First-principles data

r2SCAN predicts that CsNaBeF4 in P63 has a theoretical smallest direct gap of 7.210 eV.

PBEsol predicts that rhombohedral SnPbSi₆ in R3m has a bulk modulus of 71 GPa.